Calculated properties

## Li4CaPbTa4O14 (Cmmm)
DFT-HSE06 results
calculated band gap: 3.4 eV

## AuW3 (#225)
DFT-r2SCAN results
formation energy: 0.6 eV per atom